DFT results

VCr2Li3O6 (C2/m) by r²SCAN+U → calculated least direct gap 1.57 eV